First-principles data

| formula | system | theory | remark | work function change upon coating [eV] |
|---|---|---|---|---|
| bare Al(111) | ordered monolayer of the thiol C12H10S (R-SH → RS* + ½ H2, R = biphenyl-4-yl), 4.84 molecules per nm², 2 per cell | optB88-vdW on rev-vdW-DF2 geometries | this kind of calculation missed its lab check; such changes were mostly too negative; noisy by about 0.05 eV; a thicker slab binds a little more weakly | -0.66 |
| bare NiAl(110) | ordered monolayer of the carboxylic acid C13H26O2 (R-COOH → RCOO* + ½ H2, R = dodecyl), 3.46 molecules per nm², 2 per cell | r2SCAN+rVV10 on rev-vdW-DF2 geometries | this kind of calculation missed its lab check; such changes were mostly too negative | -1.71 |